Computed values

| Crystal | Symmetry | System | Theory | Remark | Formation energy [eV] |
|---|---|---|---|---|---|
| Co-Ni compound Co₁₃Ni₃ | No. 38 | neutral Ni vacancy defect (Vac_{Ni}) (next to 9 Co and 3 Ni), Ni-rich case, periodic cell with 32 atoms | SevenNet-0 (machine-learned potential) | - | 1.1 |
| lanthanum yttrium sulfide (LaYS₂) | No. 166 | neutral La vacancy defect (Vac_{La}), 28-site supercell, all Δμ = 0 relative to the elemental phases | PET-MAD-S 1.6 (machine-learned potential) | - | 1.9 |
| Si₁₁C | No. 25 | neutral Si self-interstitial (Siᵢ), Si-rich case, periodic cell with 48 atoms | MS1 | doubtful: it includes the strain energy of another functional's geometry | 1.7 |
| ordered Ta₀.₀₆₂₅Nb₀.₉₃₇₅ | No. 65 | neutral Nb vacancy defect (Vac_{Nb}) (site 5 of 7), Nb-rich case, periodic cell with 32 atoms | r2SCAN+SOC | doubtful: it includes the strain energy of another functional's geometry | 3.1 |
| RuCo₃Ge₃Si | No. 146 | neutral Ru-on-Ge antisite (Ru_{Ge}), 32-site supercell, all Δμ = 0 relative to the elemental phases | LDA | doubtful: it includes the strain energy of another functional's geometry | 1.6 |
| Y₃PtAuAgIn₃ | No. 143 | neutral In-on-Y antisite (In_{Y}), 27-site supercell, all Δμ = 0 relative to the elemental phases | LDA | doubtful: it includes the strain energy of another functional's geometry | 2.2 |
| Nb-Mn-Ru-Ir compound NbMnRuIr | No. 216 | neutral Ir-on-Mn antisite (Ir_{Mn}), 32-site supercell, all Δμ = 0 relative to the elemental phases | MACE-MPA-0 (machine-learned potential) | - | 1.1 |
| lead cadmium tin sulfide (Pb₂CdSn₂S₅) | No. 12 | neutral S self-interstitial (Sᵢ), 30-site supercell, all Δμ = 0 relative to the elemental phases | vdW-DF-cx | doubtful: it includes the strain energy of another functional's geometry | 1.0 |
| TaSn2S4Se2 | P1 | neutral Sn vacancy (next to 3 S and 3 Se), 36-atom cell, from the pure elements | r2SCAN | doubtful: it includes the strain energy of another functional's geometry | 2.3 |
| Ca3Cu4Si2 | C2/m | neutral Ca vacancy (13-fold site), 27-atom cell, from the pure elements | vdW-DF3-opt2 | doubtful: it includes the strain energy of another functional's geometry | 2.7 |
| TaWSe4 | Pmma | neutral W-on-Se antisite (next to 2 Ta and 1 W), 24-atom cell, from the pure elements | rVV10 | - | 4.2 |
| hafnium niobium molybdenum nitride (Hf₃NbMo₂N₆) | No. 146 | neutral N vacancy defect (Vac_{N}) (site 1 of 2), 48-site supercell, all Δμ = 0 relative to the elemental phases | PBEsol | - | 3.7 |
| GaAlNAs | No. 17 | neutral Ga vacancy defect (Vac_{Ga}), 32-site supercell, all Δμ = 0 relative to the elemental phases | LDA | doubtful: it includes the strain energy of another functional's geometry | 1.2 |
| platinum germanide (Pt₇Ge) | No. 225 | neutral Ge vacancy defect (Vac_{Ge}), Pt-rich case, periodic cell with 32 atoms | r2SCAN+rVV10 | - | 0.4 |
| Hf₂TaS₅Te | No. 156 | neutral Hf-on-Ta antisite (Hf_{Ta}), 36-site supercell, all Δμ = 0 relative to the elemental phases | r2SCAN+D3(BJ) | - | -2.1 |
| W2TiMoTe8 | Pmm2 | neutral Te vacancy (next to 2 Mo and 1 W), 24-atom cell, from the pure elements | rVV10 | - | 2.9 |
| Ga₃Al₃PAs₅ | No. 1 | neutral Ga-on-Al antisite (Ga_{Al}) (site 2 of 3), 24-site supercell, all Δμ = 0 relative to the elemental phases | AM05 | doubtful: it includes the strain energy of another functional's geometry | 0.2 |
| Ti2CuAl | Pmmm | neutral Cu vacancy, 32-atom cell, from the pure elements | WC | doubtful: it includes the strain energy of another functional's geometry | 2.1 |
| magnesium cadmium telluride (MgCd₅Te₆) | No. 146 | neutral Cd vacancy defect (Vac_{Cd}) (site 3 of 3), 24-site supercell, all Δμ = 0 relative to the elemental phases | r2SCAN | - | 3.2 |
| BaPbF6 | R-3m | neutral F vacancy, 24-atom cell, from the pure elements | r2SCAN | - | 3.1 |
| Co-Ag-Cu-Al compound Co₂AgCu₂Al₅ | No. 8 | neutral Cu self-interstitial (Cuᵢ), 30-site supercell, all Δμ = 0 relative to the elemental phases | TM | doubtful: it includes the strain energy of another functional's geometry | -0.3 |
| hafnium tantalum niobium carbide (Hf₂Ta₃NbC₆) | No. 2 | neutral C self-interstitial (Cᵢ), 24-site supercell, all Δμ = 0 relative to the elemental phases | r2SCAN | - | 5.4 |
| zinc nickel selenide (ZnNi₂Se₄) | No. 141 | neutral Zn self-interstitial (Znᵢ), 28-site supercell, all Δμ = 0 relative to the elemental phases | PBEsol | doubtful: a label or description may not fit the structure that was computed | 0.2 |
| ordered ScSe₀.₂₅S₀.₇₅ | No. 221 | neutral S vacancy defect (Vac_{S}), 32-site supercell, all Δμ = 0 relative to the elemental phases | SevenNet-l3i5 (machine-learned potential) | - | 4.3 |
| Sc6IrSb2 | P31m | neutral Sc vacancy (12-fold site), 27-atom cell, from the pure elements | rev-vdW-DF2 | doubtful: it includes the strain energy of another functional's geometry | 2.0 |
| calcium zinc germanide (CaZnGe) | No. 157 | neutral Zn vacancy defect (Vac_{Zn}), 27-site supercell, all Δμ = 0 relative to the elemental phases | LDA | doubtful: it includes the strain energy of another functional's geometry | 1.2 |
| V-Rh-Co compound V₆RhCo | No. 200 | neutral Co vacancy defect (Va_{Co}), 32-site supercell, all Δμ = 0 relative to the elemental phases | BEEF-vdW | doubtful: it includes the strain energy of another functional's geometry | 3.7 |
| niobium palladium germanide (NbPdGe) | No. 189 | neutral Ge-on-Pd antisite (Ge_{Pd}), 27-site supercell, all Δμ = 0 relative to the elemental phases | optB88-vdW | doubtful: it includes the strain energy of another functional's geometry | 1.6 |
| palladium selenide (Pd₃Se₄) | No. 166 | neutral Se vacancy defect (Vac_{Se}) (site 2 of 2), Pd-rich case, periodic cell with 28 atoms | r2SCAN+rVV10 | - | 0.8 |
| RuCoNiAl | I-4m2 | neutral Ni-on-Ru antisite, 32-atom cell, from the pure elements | HSE06 | doubtful: it includes the strain energy of another functional's geometry | 0.2 |
| calcium platinum palladium boride (Ca₃Pt₆PdB₂) | No. 12 | neutral Ca vacancy defect (Vac_{Ca}) (20-fold site), 36-site supercell, all Δμ = 0 relative to the elemental phases | r2SCAN | - | 3.0 |
| Au-Cu-Sn compound AuCu₇Sn₈ | No. 164 | neutral Cu vacancy defect (Vac_{Cu}) (site 2 of 4), 48-site supercell, all Δμ = 0 relative to the elemental phases | HSE06 | doubtful: it includes the strain energy of another functional's geometry | 0.5 |